Computed values

## amorphous In-Ga-Zn oxide (In:Ga:Zn = 2:3:1), In atom (bonded to 6 O at 2.09 to 2.26 Å), defect-free, quenched sample 2
r2SCAN meta-GGA results
remark: such values missed their lab check, which had only other elements; a learned potential made the glass
¹¹⁵In quadrupolar coupling constant C_Q: -52 MHz
asymmetry parameter η of the electric field gradient tensor: 0.58

## the gas-phase dissociation MnCl(CO)5⁺ → Mn(CO)5⁺ + Cl
ωB97M-V//ωB97X-D3(BJ) results
remark: not checked against measurements; the double hybrid and the other functionals disagree; a ground state's spin is unsure
dissociation energy (T = 0 K): 2.24 eV

## Cl-atom loss on electron ionization of gaseous PbCl4 (products: PbCl3⁺ + Cl + 2 e⁻)
PBE0-D3(BJ)//ωB97X-D3(BJ) results
remark: not checked against measurements
0 K thermochemical threshold energy: 11.76 eV

## bare TiN(100) surface, reaction [CH3O]* + RuCp2 → C5H5* + [CH3O]Ru(C5H5)* (RuCp2 = bis(cyclopentadienyl)ruthenium) at a full inhibitor layer of trimethoxy(propyl)silane (bound by Si(nPr)(OMe)3 → SiC5H13O2* + CH3O*; 1.7 per nm²), less one molecule per cell,, 1.78 nm² supercell
optB88-vdW//r2SCAN+rVV10 results
remark: not checked against measurements
ΔE, separated reactants → adsorbed products: 0.53 eV
reaction energy between isolated reactants and isolated products: 2.39 eV

## Si-Ge bond breaking by HF(aq) in SiGe modeled as a SiH(GeH3)F-GeH3 cluster, associative pathway, 3 additional explicit waters, etchant concentration 1 mol/L
ωB97M-V/SMD//B3LYP-D4 results
remark: this method missed its lab check; the change with temperature is unreliable; ωB97M-V's barriers for Ge and SiGe are far above those from measured etch rates
maximum Gibbs energy rise from the reactants or any minimum to a later transition state at 80 °C: 88.1 kJ/mol
common logarithm of the transition-state theory (TST) rate per bond per second in 1 molar etchant at 80 °C: -0.2

## HOCl-induced oxidation in water of the Si–Ge linkage in a Si(GeH3)(OH)2–GeH3 cluster representing SiGe, stepwise oxidative pathway, 1 M etchant, 3 added explicit waters
ωB97M-V/SMD//B3LYP-D4 results
remark: this method missed its lab check; ωB97M-V's barriers for Ge and SiGe are far above those from measured etch rates
maximum Gibbs energy rise from the reactants or any minimum to a later transition state at 25 °C: 86.2 kJ/mol
common logarithm of the transition-state theory (TST) rate per bond per second in 1 molar etchant at 25 °C: -2.3
log10 of the bimolecular Eyring rate constant per bond (L mol⁻¹ s⁻¹, 25 °C, dilute limit): -2.3

## amorphous HfO2 with 6.7 OH per nm², reaction O-H* + Ru(tmm)(CO)3 → O-Ru(CO)3(tmm·H)* (Ru(tmm)(CO)3 = tricarbonyl(trimethylenemethane)ruthenium) at a full inhibitor layer of (dimethylamino)trimethylsilane (bound by SiMe3(NMe2) + H* → SiC3H9* + C2H7N; 2.5 per nm²), 1.19 nm² cell, gas at 10 Pa
transition-state theory on HSE06-D3(BJ)//r2SCAN+rVV10 results
remark: not checked against measurements; from a constrained structure, not a true saddle; one patch of a glass that a learned potential made; the product can fall back, so it assumes a further step that takes 1 s; with estimated vibrations
log10(net TOF / s⁻¹) at 150 °C, without competing reactions: -22.0
log10(net TOF / s⁻¹) at 250 °C, without competing reactions: -20.5
log10(net TOF / s⁻¹) at 350 °C, without competing reactions: -19.6

## gaseous CuBr2, name: copper dibromide
ωB97M-V//ωB97X-D3(BJ) results
bromine 4p content of the orbital vacated by vertical electron removal: 85 %
copper 3d content of the orbital vacated by vertical electron removal: 14 %
root-mean-square (RMS) radius of the orbital from which the electron is removed in vertical ionization: 2.3 Å

## the aqueous cleavage of the Ti-O bond of Ti(OH)3-OTi(OH)3 (a cluster model of TiO2) by water (helped by NH3), 3 further explicit waters, etchant at 1 mol/L, hydrolysis
r2SCAN-D4/SMD//B3LYP-D4 results
remark: this method missed its lab check; the metal has fewer neighbors than in many solids, so may react far more easily than its film; the metal may hold too few waters; ωB97M-V's barriers on metals are below measured ones; forms with a further bridge, which can be much lower, were left out
maximum Gibbs energy rise from the reactants or any minimum to a later transition state at 25 °C: 40.9 kJ/mol
common logarithm of the transition-state theory (TST) rate per bond per second in 1 molar etchant at 25 °C: 5.6

## gaseous tris(dimethylamido)(isopropyl)tin (Sn(iPr)(NMe2)3), N atom (bonded to 2 C and Sn; one of 3 alike), isolated-molecule calculation
r2SCAN on r2SCAN+rVV10 geometries results
ground-state q_Bader(N): -1.28 e
net Bader charge of the core-ionized nitrogen atom, core-hole charge included: -1.19 e

## cleavage by aqueous HF of the Zr–N bond in a Zr(OH)3-NH2 cluster modeling the oxidized surface of zirconium nitride, 3 added explicit waters, c(etchant) = 1 mol/L, via initial addition of the new group to the metal
LC-ωPBE-D3(BJ)/SMD//B3LYP-D4 results
remark: this method missed its lab check; the change with temperature is unreliable; the metal has fewer neighbors than in many solids, so may react far more easily than its film; the metal may hold too few waters; ωB97M-V's barriers on metals are below measured ones
common logarithm of the transition-state theory (TST) rate per bond per second in 1 molar etchant at 80 °C: 5.3

## dissociative electron attachment to gas-phase NH2F giving NHF⁻ (a weakly bound complex of fragments) + H
B2GP-PLYP-D3(BJ)//ωB97X-D3(BJ) results
remark: not checked against measurements
0 K thermochemical threshold energy: 2.39 eV

## elementary step RuH(PF3)* + * → Ru(PF3)* + H* on Ru(0001)
harmonic transition-state theory on optB88-vdW//rev-vdW-DF2 results
remark: the same calculation in rev-vdW-DF2 missed its lab check on barriers; a bond is so stretched that an adsorbate may be little more than its pieces; a ligand is bound by another atom than usual
200 °C forward rate constant, log10(k/s⁻¹): 11.3
300 °C forward rate constant, log10(k/s⁻¹): 11.6
400 °C forward rate constant, log10(k/s⁻¹): 11.8
log10 of the reverse rate constant in s⁻¹ at 300 °C, per site at unit coverages: 10.2

## solution-phase equilibrium C2H7NO + [Zn(H2O)6]²⁺ ⇌ [Zn(C2H7NO)(H2O)4]²⁺ + 2 H2O (solvent: water), ligand, in any protonation state: ethanolamine
ωB97M-V/SMD//B3LYP-D4 with no outer waters results
remark: this method missed its lab check; the method's mean absolute error on like measurements is 8.1 log units
log10 of the complex formation constant at 25 °C: 6.6
ΔG° of reaction at 25 °C: -37.9 kJ/mol

## isolated neutral Rb–Cs atom pair, lowest-energy state found, with respect to the isolated atoms
scalar-relativistic LDA results
remark: not checked against measurements
E_int at R = 1.4 Å: 68.51 eV
E_int at R = 1.5 Å: 50.19 eV
E_int at R = 1.6 Å: 36.25 eV
E_int at R = 1.8 Å: 19.18 eV
E_int at R = 2 Å: 10.17 eV
E_int at R = 2.2 Å: 5.344 eV

## organosilicate glass (SiCOH) with one methyl group to three Si (modelled as Si30C10O55H30), reaction Si-O + HF → Si-F + H-O of one molecule with one Si-O bond, lowest found in a search over such bonds
r2SCAN on r2SCAN+rVV10 geometries results
remark: barely checked against measurements; the glass is a bond-switching model; probably about 0.2 eV too low, to judge by coupled cluster on molecules
E_TS (vs. free gas + empty glass): 0.64 eV

## amorphous GaZnO_x (Ga/Zn = 1/1), O atom (neighbours Ga at 1.82 Å (which has 4 O), Zn at 1.97 Å (3 O), Zn at 1.98 Å (4 O); 2.76 Å from the defect) at interstitial H (charge -1; as H on metal; nearest metals Zn at 1.7 Å, Zn at 1.9 Å, Ga at 2.4 Å, Ga at 3.2 Å and Zn at 3.3 Å)
r2SCAN ΔSCF results
remark: not checked against measurements; a learned potential made the glass; usually not the lowest form at this charge; without the cell's charged background, about 0.2 eV higher per unit of positive charge
O 1s chemical shift in binding energy, referenced to the average of all O sites in the defect-free film: -0.57 eV

## chlorine-covered silicon (001) 2×1 surface, reaction SiH3(g) + Cl* → SiH3Cl(g) (abstraction by a radical) at a surface Ge atom next to Si, 2.36 nm² surface cell
rev-vdW-DF2//r2SCAN+rVV10 results
remark: not checked against measurements
energy of the separated products relative to the separated reactants: -1.03 eV
E(adsorbed products) − E(separated reactants), before desorption: -1.30 eV
desorption energy of the gas-phase product: 0.27 eV

## oxygen interstitial defect in a-In-Zn-O, In/Zn = 5/1, site relaxing to a peroxide at q = 0, first O: d(O–In) = 2.11, 2.27 Å, second O: d(O–Zn) = 2.15 Å, d(O–In) = 2.23, 2.23 Å
HSE06 hybrid DFT results
remark: a learned potential made the glass; not checked against measurements, and a related check on crystals missed; one site in one model
(0/2−) thermodynamic transition level above the valence band edge: 1.62 eV

## CsCl-type MgRh [Pm-3m]
r2SCAN meta-GGA results
remark: not checked against measurements
squared free-carrier (Drude) plasma energy: 51.9 eV²

## cubic zinc sulfide, Sb substituting for S (Sb_S)
DD-RSH-CAM results
nearest-neighbour Sb–S distance, charge state +3: 2.55 Å
Sb off-site displacement, q = +3: 1.21 Å
nearest-neighbour Sb–Zn distance, charge state +1: 2.57 Å
Sb off-site displacement, q = +1: 0.04 Å
nearest-neighbour Sb–Zn distance, charge state 0: 2.50 Å
Sb off-site displacement, q = 0: 0.05 Å

## gas-phase reaction ZrCp2Cl2 → ZrCp2Cl + Cl
PBE0-D3(BJ) results
Zr-Cl bond length to the leaving ligand in the reactant: 2.417 Å
total Wiberg-Mayer bond index to the leaving ligand: 0.85
relaxed force constant of the breaking bond: 170 N/m
net Bader charge on the leaving group in the reactant: -0.67 e
D_e to unrelaxed fragments: 469 kJ/mol

## aluminum at the coincidence-lattice interface of rhodium (111) with the oxygen-terminated (0001) face of α-quartz SiO2, interfacial solute density of one atom per 0.81 nm², 13:4 surface cells in coincidence at 13.9°, SiO2 side strained by -1.5% and -1.5%
RPBE results
remark: not checked against measurements; an idealized interface, with no sites tried inside the SiO2; a lower, rearranged form isn't counted
minimum segregation energy over all sites, relative to a substitutional site in bulk Rh (negative if bound): -1.56 eV

## amorphous-phase InGaZnO4, reaction Ga-O + H2 → Ga-H + H-O of one molecule with one Ga-O bond, at one 2.13 Å bond picked for a low transition state, with the attacked Ga bonded to 5 O, and the leaving O to 2 Zn, 1 In and 1 Ga at angles of 93°, 121° and 129° to the bond, with the molecule beside it, before it reacts
r2SCAN+rVV10 results
remark: a learned potential made the glass
Ga···O separation of the attacked centre and the leaving atom: 2.25 Å
r(Ga_attacked–H_mol) for the molecule's attacking atom: 2.62 Å
distance between the attacking H of the molecule and the transferred H: 0.76 Å
d(O_leaving–H_transferred): 2.35 Å

## YAg2 [I4/mmm], r2SCAN structure
r2SCAN meta-GGA results
average Fermi velocity: 7.05 ×10⁵ m/s

## gaseous MoCp(CO)(NO)
ωB97M-V//ωB97X-V results
spin multiplicity of the ground state: 1

## formation of MoN* and OH* from Mo(OH)N* on the Mo/N-terminated (001) facet of β-phase Mo2N
r2SCAN+rVV10//rev-vdW-DF2 results
remark: this method puts whole depositions too far uphill
reaction energy with each species adsorbed separately: 1.04 eV

## Σ41 (443)[1-10] symmetric tilt grain boundary in diamond-cubic Si
GGA-PBEsol results
remark: not checked against measurements
grain boundary energy: 0.408 J/m2

## interstitial O in amorphous In-Ga-Zn oxide (In:Ga:Zn = 3:1:1), at a site where it rests at charge 0 as a peroxide ion, with O bonded to Ga at 1.97 Å, In at 2.19 Å, and O bonded to Zn at 2.01 Å, In at 2.20 Å, Fermi level at the conduction band minimum, against ½O2
r2SCAN meta-GGA results
remark: a learned potential made the glass; not checked against measurements, and a related check on crystals missed; one site in one model
E_form, charge state 0: 0.77 eV
E_form, charge state -2: 0.10 eV

## SiH2(NHtBu)2 adsorbed on α-cristobalite SiO2(101) with 4.9 Si-CH3 per nm², coverage 0.61 per nm², intact
r2SCAN+rVV10 results
deformation energy of the substrate: 0.03 eV
ΔE_def of the adsorbate: 0.08 eV
interaction energy of the deformed adsorbate and surface: -0.61 eV
nonlocal dispersion contribution to the adsorption energy: -0.45 eV

## CNH2 adsorbed on Ni/Si-terminated NiSi(010) (axes b < a < c)
r2SCAN+rVV10//rev-vdW-DF2 results
remark: the same calculation in rev-vdW-DF2 missed its lab check
E_form (ref. CH4(g), NH3(g), H2(g)): 1.18 eV

## monoclinic zirconia [P21/c, monoclinic], W interstitial migration, path: the lowest for long-range travel along one line, charge +2
GGA-PBEsol results
remark: not checked against measurements
diffusion energy barrier: 3.21 eV